DFT results

NaCdF3 [R3c] (+2% uniaxial strain along [11-20], other dimensions held) was studied in DFT-PBEsol, where its calculated minimum direct band gap equals 3.332 eV. Be2Cd3STe4 [Cm, no. 8] (+4.5% shear strain between [010] and [100]) was studied in r2SCAN+D3(BJ), where its orientationally averaged effective hole mass (harmonic average) equals 0.322 m_0, its ΔE vs. the undeformed cell equals 2.803 meV/atom and its τ equals 0.736 GPa. Within r2SCAN+rVV10, SnZnSSe [P3m1] (+1% biaxial strain in the (0001) plane) is found to have an electron band mass of 0.53 m_0. 2H-S2Sn (+1.2% shear strain between [1-100] and [11-20]) was studied in HSE06+D3 (remark: doubtful), where its orientationally averaged effective hole mass (harmonic average) equals 0.547 m_0.